Simulation summary

In experiments on BN (F-43m), the band gap is 6.4 eV (cubic).
Task: estimate the hybrid DFT (HSE06) result for BN (F-43m).
Answer: calculated VBM–CBM gap 5.95 eV

Q: What does PET-OMat-S (machine-learned potential) give for Sn<sub>4</sub>Au<sub>4</sub>NiCuAg<sub>2</sub> (C2/m, #12)?
A: The average volume per atom is 19.8 Å³/atom.

Task: estimate the HSE06+D3(BJ) result for delafossite InCuO2 (R-3m).
Answer: calculated VBM–CBM gap 1.57 eV

Task: estimate the DFT (PBE) result for a Bi-for-Sn substitution in SnMg<sub>2</sub>SiN<sub>4</sub> (C2, #5) (1 in 4).
Answer: unit-cell parameter a 10.26 angstrom, lattice parameter b 4.762 angstrom, cell parameter along the c axis 9.385 angstrom, average nearest-neighbor distance at the 4-coordinate dopant site 2.244 angstrom and change in average atomic volume 1.801 %

Task: estimate the AM05 result for Y2PS (P4/mmm) (remark: doubtful: it includes the strain energy of another functional's geometry).
Answer: mixing energy relative to YS and YP in the Fm-3m structure -59.41 meV/atom

Q: What does HSE06@PBE give for Ga2AlSb3 (C2221)?
A: The calculated VBM–CBM gap is 1.14 eV.

Task: estimate the PBE+D3(BJ) result for a sheet of LuTlAsCl (R3m) (4 layers) (remark: doubtful).
Answer: valence band maximum below the vacuum level 4.99 eV

Q: What does PET-OMAD-S (machine-learned potential) give for NaK<sub>2</sub>Sb (P6<sub>3</sub>mc, #186) (remark: doubtful: the cell and its end members may not have kept one structure)?
A: The mixing energy relative to Na<sub>3</sub>Sb and K<sub>3</sub>Sb in the P63/mmc structure is 34.51 meV/atom.

Q: What does DFT-LDA give for MoGeSi (P2<sub>1</sub>/m, #11)?
A: The mean density of states in a window of roughly ±0.4 eV centred on E<sub>F</sub> is 0.135 states/eV per atom.

Q: What does DFT (PBEsol) give for a (11-20)-oriented GaInAsSb surface (P3m1, #156) (6.4 Å film)?
A: The mean nearest-neighbour (NN) spacing is 2.533 angstrom, the slab thickness between the outermost nuclei is 4.828 angstrom and the minimum distance between any two atoms is 2.409 angstrom.

Task: estimate the PET-MAD-S 1.6+D3(BJ) (machine-learned potential) result for BiSrBa (Imm2, #44).
Answer: average volume per atom 41.0 Å³/atom

Task: estimate the MACE-MPA-0 (machine-learned potential) result for SbPbAsO<sub>6</sub> (P312, #149).
Answer: K<sub>0</sub> 99 GPa

Task: estimate the BLYP result for a (001)-oriented Al<sub>3</sub>Ru<sub>2</sub> surface (I4/mmm, #139) (7.1 Å film).
Answer: work function φ 2.75 eV

Q: What does DFT (PBE) give for a (11-20)-oriented ZrHfCN surface (R3m, #160) (4.9 Å film)?
A: The mean density of states in a window of roughly ±0.2 eV centred on E<sub>F</sub> is 0.417 states/eV per atom.

Task: estimate the DFT (r2SCAN) result for a (110)-oriented niobium nitride surface (I4<sub>1</sub>md, #109) (17.5 Å film).
Answer: mean nearest-neighbour (NN) spacing 2.180 angstrom, slab thickness between the outermost nuclei 16.29 angstrom and minimum distance between any two atoms 2.112 angstrom

Q: What does vdW-DF give for a neutral Mo vacancy (next to 4 Ag, 4 Ir, 1 Mo and 3 W) in W4Mo2Ir3Ag3 (Pm) (24-atom cell)?
A: The mean density of states in a window of roughly ±0.4 eV centred on E<sub>F</sub> is 0.692 states/eV per atom.